PBE+D3 run on Cl1 I3 Rb4 [Pm-3m] finished: E_form = -1.9 eV atom⁻¹